Calculated properties

With HSE06, we obtain for PdICl (Pca2₁) a calculated smallest direct gap of 1.68 eV.
With r2SCAN+rVV10, we obtain for Be₃O₈P₂ (R3m) a net magnetization of 0.0 μB/atom.
Calculations on CuBS2 (Pmc21) with r2SCANh yield a net magnetization of 0.0 μB/atom.
With r2SCAN, we obtain for Zn₃Na₂KSb₃ (P-6m2) a net magnetization of 0.0 μB/atom.
Calculations on LiSiBO₄ (I-4) with DD-r2SCANH yield a calculated energy gap of 11.1 eV.
Calculations on Cr2SiO4 (Fddd) with HSE06 yield a maximum magnetic moment on an individual atom of 3.01 Bohr magnetons, a magnetic polarization J of 0.00 T and a ferromagnetic stabilization energy relative to the lowest competing magnetic order of -136 meV per magnetic atom.
With r2SCAN+U, we obtain for CoMnF8 (Imm2) a calculated smallest direct gap of 1.76 eV.
Calculations on Al₃Ni₂Sc (P6/mmm) (compare: mixture) with PBEsol yield a PBEsol equilibrium volume of 14.66 Å³ per atom and a PBEsol formation energy of -0.628 eV per atom.
With r2SCANh, we obtain for MnAgLiTe₂ (Fdd2) a ΔE_f of -0.7 eV per atom.
Calculations on Sr2FeO2(BO3) (Pnma) with r2SCAN yield a maximum magnetic moment on an individual atom of 3.78 Bohr magnetons, a magnetic polarization J of 0.00 T and a ferromagnetic stabilization energy relative to the lowest competing magnetic order of -207 meV per magnetic atom.
Calculations on CuAgF₄ (P-1) with r2SCAN yield a ρ of 5.14 g/cm^3, a decomposition energy ΔE_d (compound minus competing phases) of 14 meV atom⁻¹ and a crystal binding energy relative to isolated atoms of 3.28 eV per atom.
Calculations on TiNiMgO₄ (Imma) with r2SCAN+U yield a maximum magnetic moment on an individual atom of 1.67 Bohr magnetons, a magnetic polarization J of 0.00 T and a ferromagnetic stabilization energy relative to the lowest competing magnetic order of -97 meV per magnetic atom.
With r2SCAN+rVV10, we obtain for LuGaWO6 (P312) a net magnetization of 0.0 μB/atom.
With r2SCAN, we obtain for BeFeSi (P3₂12) a ΔE_f of -0.3 eV per atom.
With r2SCAN+rVV10, we obtain for LaLuBi (I4/mmm) a ρ of 9.28 g/cm^3, a decomposition energy ΔE_d (compound minus competing phases) of 81 meV atom⁻¹, a crystal binding energy relative to isolated atoms of 4.58 eV per atom and a Fermi-level density of states of 0.89 per eV per atom.
Calculations on Hg₃As₂F₁₂ (C2/m) with r2SCAN+D4 yield a calculated smallest direct gap of 2.83 eV.
Calculations on lutetium arsenate (I4₁/amd) with r2SCAN yield a r2SCAN-calculated ε_inf of 3.43.
Calculations on NiTeO₄ (I4₁/a) with r2SCAN yield an average volume per atom of 11 Å³ per atom.
With r2SCAN+rVV10, we obtain for delta-aluminum oxyhydroxide (Pmn2₁) a ρ of 3.56 g/cm^3, a decomposition energy ΔE_d (compound minus competing phases) of 22 meV atom⁻¹ and a crystal binding energy relative to isolated atoms of 5.47 eV per atom. When it is measured, the density is 3.533 g/cm³ (δ).
Calculations on ThRaBr₆ (Cmme) with r2SCAN+rVV10 yield an average volume per atom of 34 Å³ per atom.
Calculations on Mn₃ZnCuO₈ (Cm) with PBE yield a ΔE_f of -1.5 eV per atom.
With r2SCAN+rVV10, we obtain for Cu₂PtSr₃As₃ (P-62m) a modulus of rigidity of 42.5 GPa and an E-modulus of 107 GPa.
Calculations on WCsCl₄ (P4/mmm) with r2SCAN+U+rVV10 yield a ΔE_f of -1.4 eV per atom.
With r2SCAN+rVV10, we obtain for CuCl4 (P21/c) a calculated energy gap of 1.0 eV.
With PBE, we obtain for TiPtSi (Pnma) a bulk modulus K of 190 GPa.
Calculations on iron dioxide (P-31m) with r2SCAN+U yield a ΔE_f of -1.1 eV per atom.
With r2SCAN, we obtain for NaVO₅As (P2₁/c) a maximum magnetic moment on an individual atom of 0.71 Bohr magnetons, a magnetic polarization J of 0.00 T and a ferromagnetic stabilization energy relative to the lowest competing magnetic order of -3 meV per magnetic atom.
With PBEsol+U+V, we obtain for CoSr₂O₃Cl (I4mm) (element: Co) a mean linear-response U of 6.81 eV, a metal–ligand Hubbard ⟨V⟩ (LR) of 1.36 eV and a fraction of d character at the top of the valence band in PBEsol+U+V of 10 %.
With r2SCAN+rVV10, we obtain for AuClF (Ibam) a ΔE_f of -0.7 eV per atom.
Calculations on MgTe₂O₅ (Pbcn) with DD-r2SCANH with spin-orbit coupling yield a DD-r2SCANH minimum direct gap minus fundamental gap of 0.00 eV.
Calculations on Cs2Cr3ThO12 (R3) (ion: Cs, by: vacancy) with the learned potential PET-MAD (on structures that it relaxed and DFT didn't) yield a vacancy-mediated Cs migration barrier (MLIP) of 0.71 eV and a 3D percolation barrier for cesium vacancy hopping, computed with a machine-learning force field (MLFF) of 0.71 eV.
With r2SCAN, we obtain for antiperovskite Mn3RhN (Pm-3m) a maximum magnetic moment on an individual atom of 3.17 Bohr magnetons, a magnetic polarization J of 0.00 T, a modulus of the electron spin polarization P(E_F) of 0.0 % and a ferromagnetic stabilization energy relative to the lowest competing magnetic order of -192.6 meV per magnetic atom.